Sr4Cu3Pd (space group Pm); PET-MAD-S 1.6 (machine-learned potential); transverse sound velocity vt of the polycrystalline aggregate: 1.947 km s⁻¹; ΘD (elastic): 203.5 K
CoPt5(10-10) surface (space group #189), 4.1 Å film; WC (remark: doubtful: it includes the strain energy of another functional's geometry); E_surf: 2.5 J m⁻²
CuOSSc(11-20) surface (space group #166), 5.4 Å film; HSE; calculated minimum direct energy gap: 1.993 eV
Ga4AlN5 (space group Imm2), B substituting for Ga (site 2 of 2), 5% B; HSE; calculated widest gap in the density of states around EF: 3.546 eV; calculated energy gap between occupied and unoccupied states: 3.546 eV; vs measured: Al0.2Ga0.8N (alloy, P63mc): optical gap 3.88 eV (film, 298 K, n-type, on sapphire, transmission cut-off near 320 nm, optical transmission)